compound	space group	functional	result
ZrAuIn	F-43m	r2SCAN+rVV10	density ρ 10.01 g/cm3; formation energy with respect to competing phases -53 meV/atom; E_coh 4.75 eV per atom
Sc2Zr2Co2In5	P2/m, #10	r2SCAN	density ρ 7.16 g/cm3; formation energy with respect to competing phases 0 meV/atom; E_coh 4.14 eV per atom; density of states at the Fermi energy 0.54 per eV per atom